First-principles data

With B2GP-PLYP-D3(BJ)//ωB97X-D3(BJ), we obtain for the gas-phase dissociative ionization e⁻ + GeMe3(SiCl3) → GeMe2(SiCl3) + CH3⁺ + 2 e⁻ (remark: not checked against measurements) a thermodynamic energy threshold E$_{thr}$ at 0 K of 13.07 eV.

Calculations on the gas-phase dissociative ionization e⁻ + AlMe2(NHMe) → AlMe2 + NHMe⁺ (rearranged) + 2 e⁻ with r2SCAN-D4//ωB97X-D3(BJ) (remark: not checked against measurements) yield a thermodynamic energy threshold E$_{thr}$ at 0 K of 10.26 eV.

Calculations on the gas-phase ion-pair formation e⁻ + ZnMe(O2CH) → Zn(O2CH)⁻ (rearranged) + CH3⁺ + e⁻ with r2SCAN-D4//ωB97X-D3(BJ) (remark: not checked against measurements) yield a thermodynamic energy threshold E$_{thr}$ at 0 K of 11.22 eV.

With B2GP-PLYP-D3(BJ)//ωB97X-D3(BJ), we obtain for the gas-phase dissociative ionization e⁻ + SnMe2F2 → SnMe2F⁺ + F + 2 e⁻ (remark: not checked against measurements) a thermodynamic energy threshold E$_{thr}$ at 0 K of 12.21 eV.

Calculations on electron-impact ion-pair formation from gas-phase CBr$_{3}$I giving CBr$_{2}$I⁺ and Br⁻ with B2GP-PLYP-D3(BJ)//ωB97X-D3(BJ) (remark: not checked against measurements) yield a thermodynamic energy threshold E$_{thr}$ at 0 K of 6.59 eV.

With B2GP-PLYP-D3(BJ)//ωB97X-D3(BJ), we obtain for the gas-phase ion-pair formation e⁻ + RuCp → Ru⁺ + Cp⁻ + e⁻ (remark: not checked against measurements; an atom's spin-orbit lowering may be too small) a thermodynamic energy threshold E$_{thr}$ at 0 K of 8.74 eV.

Calculations on electron-impact ion-pair formation from gas-phase NCl$_{2}$Br giving NCl$_{2}$⁺ and Br⁻ with PBE0-D3(BJ)//ωB97X-D3(BJ) (remark: not checked against measurements) yield a thermodynamic energy threshold E$_{thr}$ at 0 K of 7.77 eV.

Calculations on the gas-phase reaction e + Al(SiH$_{3}$)Cl$_{2}$ → Al(SiH$_{3}$)Cl + Cl⁺ + 2e with ωB97M-V//ωB97X-D3(BJ) (remark: not checked against measurements) yield a thermodynamic energy threshold E$_{thr}$ at 0 K of 18.02 eV.

With ωB97M-V//ωB97X-D3(BJ), we obtain for the gas-phase dissociative electron attachment e⁻ + Si(NMe2)(OMe) → Si(OMe) + NMe2⁻ (remark: not checked against measurements) a thermodynamic energy threshold E$_{thr}$ at 0 K of 3.53 eV.

With ωB97M-V//ωB97X-D3(BJ), we obtain for the gas-phase dissociative ionization e⁻ + SnMe3(GeH3) → SnMe3⁺ + GeH3 + 2 e⁻ (remark: not checked against measurements) a thermodynamic energy threshold E$_{thr}$ at 0 K of 9.06 eV.

Calculations on the gas-phase dissociative electron attachment e⁻ + SiH2(NMe2)2 → SiH(NMe2)2⁻ + H with CCSD(T)//ωB97X-D3(BJ) (remark: not checked against measurements) yield a thermodynamic energy threshold E$_{thr}$ at 0 K of 2.86 eV.

Calculations on the gas-phase EI fragmentation pathway CrO$_{2}$(OH) + e⁻ → [CrO$_{2}$]⁺ + OH + 2e⁻ with r2SCAN-D4//ωB97X-D3(BJ) (remark: not checked against measurements; the double hybrid and the other functionals disagree) yield a thermodynamic energy threshold E$_{thr}$ at 0 K of 13.88 eV.

Calculations on the gas-phase ion-pair formation e⁻ + SiH2(nBu) → SiH(nBu)⁺ + H⁻ + e⁻ with r2SCAN-D4//ωB97X-D3(BJ) (remark: not checked against measurements) yield a thermodynamic energy threshold E$_{thr}$ at 0 K of 9.62 eV.

With B2GP-PLYP-D3(BJ)//ωB97X-D3(BJ), we obtain for the gas-phase reaction e + NH$_{2}$Cl → NH$_{2}$ + Cl⁺ + 2e (remark: not checked against measurements) a thermodynamic energy threshold E$_{thr}$ at 0 K of 15.32 eV.

With CCSD(T)//ωB97X-D3(BJ), we obtain for the gas-phase dissociative ionization e⁻ + Si(iPr)F2 → SiF2⁺ + iPr + 2 e⁻ (remark: not checked against measurements) a thermodynamic energy threshold E$_{thr}$ at 0 K of 12.24 eV.

Calculations on the gas-phase dissociative ionization e⁻ + Co(EtCp)2 → Co(EtCp)⁺ + EtCp + 2 e⁻ with PBE0-D3(BJ)//ωB97X-D3(BJ) (remark: not checked against measurements) yield a thermodynamic energy threshold E$_{thr}$ at 0 K of 10.01 eV.

With r2SCAN-D4//ωB97X-D3(BJ), we obtain for the gas-phase dissociative ionization e⁻ + AlMe2(iBu) → AlMe2 + iBu⁺ (rearranged) + 2 e⁻ (remark: not checked against measurements) a thermodynamic energy threshold E$_{thr}$ at 0 K of 9.53 eV.

Calculations on the gas-phase dissociative ionization e⁻ + PtCp(OH) → PtCp⁺ + OH + 2 e⁻ with PBE0-D3(BJ)//ωB97X-D3(BJ) (remark: not checked against measurements; a ground state's spin is unsure) yield a thermodynamic energy threshold E$_{thr}$ at 0 K of 10.81 eV.

Calculations on the gas-phase ion-pair formation e⁻ + SMe → H2CS⁺ + H⁻ + e⁻ (parent molecule: methanethiyl radical) with ωB97M-V//ωB97X-D3(BJ) (remark: not checked against measurements) yield a thermodynamic energy threshold E$_{thr}$ at 0 K of 10.73 eV.

Calculations on the gas-phase dissociative ionization e⁻ + Si(SiMe3)F3 → SiF3 + SiMe3⁺ + 2 e⁻ with PBE0-D3(BJ)//ωB97X-D3(BJ) (remark: not checked against measurements) yield a thermodynamic energy threshold E$_{thr}$ at 0 K of 9.86 eV.

With B2GP-PLYP-D3(BJ)//ωB97X-D3(BJ), we obtain for the gas-phase ion-pair formation e⁻ + In(NHMe)3 → In(NHMe)2⁻ + NHMe⁺ (rearranged) + e⁻ (remark: not checked against measurements) a thermodynamic energy threshold E$_{thr}$ at 0 K of 6.73 eV.

Calculations on the gas-phase ion-pair formation e⁻ + OsMe3 → OsMe2⁺ + CH3⁻ + e⁻ with r2SCAN-D4//ωB97X-D3(BJ) (remark: not checked against measurements) yield a thermodynamic energy threshold E$_{thr}$ at 0 K of 10.11 eV.

Calculations on the gas-phase dissociative ionization e⁻ + TiF3(NH2) → TiF2(NH2)⁺ + F + 2 e⁻ with PBE0-D3(BJ)//ωB97X-D3(BJ) (remark: not checked against measurements) yield a thermodynamic energy threshold E$_{thr}$ at 0 K of 13.76 eV.

With PBE0-D3(BJ)//ωB97X-D3(BJ), we obtain for the gas-phase ion-pair formation e⁻ + B(NHMe)3 → B(NHMe)2⁺ + NHMe⁻ + e⁻ (remark: not checked against measurements) a thermodynamic energy threshold E$_{thr}$ at 0 K of 10.05 eV.